the fcc-Ir(111)/melt-quenched-Ta3SiN2/fcc-Ir(111) stack with a barrier of about 10 Å (mean of 3 small samples, listed from the bottom up, close-packed rows parallel, the two leads aligned) was studied in DFT (r2SCAN) (remark: this method missed its lab check; a learned potential made the glass), where its rigid work of separation (at the weakest rigid cut) equals 3.87 J/m² and its relaxed work of separation (at the weakest rigid cut) equals 3.64 J/m². Within DFT-PBEsol, the fcc-Ir(111)/melt-quenched-Ti2ON/fcc-Ir(111) stack with a barrier of about 10 Å (lowest-energy sample out of 3 small ones, listed bottom-up, close-packed directions aligned, the two leads aligned) (remark: the same calculation in r2SCAN missed its lab check; a learned potential made the glass) is found to have a rigid work of separation (at the weakest rigid cut) of 3.94 J/m², a relaxed work of separation (at the weakest rigid cut) of 2.01 J/m², a rigid work of separation (between the lower Ir and the Ti2ON) of 5.61 J/m² and a rigid work of separation (between the Ti2ON and the upper Ir) of 5.60 J/m². the fcc-Rh(111)/melt-quenched-TiN/fcc-Rh(111) stack with a barrier of about 5 Å (lowest-energy sample out of 3 small ones, listed bottom-up, close-packed directions aligned, the two leads aligned) was studied in RPBE (remark: the same calculation in r2SCAN missed its lab check; a learned potential made the glass; the film has reacted with the leads), where its rigid work of separation (at the weakest rigid cut) equals 2.65 J/m², its relaxed work of separation (at the weakest rigid cut) equals 1.80 J/m², its rigid work of separation (between the lower Rh and the TiN) equals 3.82 J/m² and its rigid work of separation (between the TiN and the upper Rh) equals 2.65 J/m². Within PBEsol on rescaled r²SCAN geometries, cleavage along the (01-12) plane of SiC (P63mc) (4H structure, cleaved so that each side keeps part of one atomic plane, leaving C outermost on both) (remark: not checked against measurements; may depend on the slab's thickness; this cut was chosen for its relaxed work, and a flat one may break fewer bonds) is found to have a rigid work of separation (both faces together, unrelaxed) of 9.32 J/m².